| formula | system | theory | net spin on the atom (in its Voronoi cell) [electrons] |
|---|---|---|---|
| beta-Si₃N₄ | silicon vacancy defect (Vac_Si), charge -1, spin 1/2, about C1 symmetry, nucleus: Si with 4 N at 1.69 to 1.74 Å, 1.69 Å from the atom with the most spin | DD-PBE0 on HSE06 geometries | 0.011 |